First-principles data

Task: estimate the DFT-PBEsol result for a thin film exposing the (001) face of Pt$_4$YGe (≈14-Å-thick layer with the outermost Y substituted by Sc, indices in the ordered crystal's lattice basis).
Answer: mean distance to the nearest neighbour 2.560 Å, height between the outermost atoms 11.38 Å and distance from a replaced site to the nearest atom of the rest of the film 2.629 Å

Task: estimate the DFT-r2SCAN result for the (010) surface of Cd5HgO6 (C2/m) (10.0 Å film).
Answer: mean distance to the nearest neighbour 2.280 Å, distance between the film's outermost nuclei 8.230 Å and shortest distance between two atoms 2.262 Å

Q: What does DFT-r2SCAN give for the (010) surface of Hf$_3$PTe$_3$ (P2$_1$/m, #11) (7.6 Å thick film)?
A: The mean distance to the nearest neighbour is 2.608 Å, the distance between the film's outermost nuclei is 7.047 Å and the shortest distance between two atoms is 2.447 Å.

Task: estimate the DFT-HSE06 result for the (10$\bar{1}$0) surface of CrLiRb$_2$I$_6$ (P$\bar{3}$m1, #164) (20.5 Å thick film).
Answer: mean distance to the nearest neighbour 2.978 Å, distance between the film's outermost nuclei 18.47 Å and shortest distance between two atoms 2.749 Å

Task: estimate the DFT-r2SCAN result for the (1 0 0) surface of tetragonal RbMoPO5Cl (P4/nmm) (6.5 Å thick).
Answer: mean distance to the nearest neighbour 1.798 Å, distance between the film's outermost nuclei 6.482 Å and shortest distance between two atoms 1.519 Å

Q: What does DFT-HSE06 give for the (110) surface of PbSrSe$_2$ (P4/mmm, #123) (15.4 Å thick film)?
A: The mean distance to the nearest neighbour is 3.033 Å, the distance between the film's outermost nuclei is 12.45 Å and the shortest distance between two atoms is 2.919 Å.

Q: What does DFT-r2SCAN give for the (110) surface of TiNb2CN2 (I4/mmm) (8.7 Å film)?
A: The mean distance to the nearest neighbour is 2.126 Å, the distance between the film's outermost nuclei is 6.802 Å and the shortest distance between two atoms is 2.094 Å.

Task: estimate the HSE06+D3 result for an ultrathin sheet of GaTe (R$\bar{3}$m, #166) (1L).
Answer: mean distance to the nearest neighbour 2.554 Å, height between the outermost atoms 4.941 Å and lattice constant a 4.084 Å

Task: estimate the DFT-HSE06 result for the (11$\bar{2}$0) surface of PbLiRbCl$_6$ (P312, #149) (9.9 Å thick film).
Answer: mean distance to the nearest neighbour 2.508 Å, distance between the film's outermost nuclei 10.16 Å and shortest distance between two atoms 2.175 Å

Q: What does DFT-PBEsol give for a thin film exposing the (001) face of WZrSi (≈8-Å-thick layer with the outermost Zr substituted by Ti, indices in the ordered crystal's lattice basis)?
A: The mean distance to the nearest neighbour is 2.563 Å, the height between the outermost atoms is 6.347 Å and the distance from a replaced site to the nearest atom of the rest of the film is 2.612 Å.

Task: estimate the DFT-r2SCAN result for the (11-20) surface of In2Ga2N3As (P3m1) (8.9 Å film).
Answer: mean distance to the nearest neighbour 2.020 Å, distance between the film's outermost nuclei 8.602 Å and shortest distance between two atoms 1.830 Å

Task: estimate the DFT-r2SCAN result for the (010) surface of VNbSb$_4$ (Cm, #8) (3.6 Å thick film).
Answer: mean distance to the nearest neighbour 2.666 Å, distance between the film's outermost nuclei 3.184 Å and shortest distance between two atoms 2.620 Å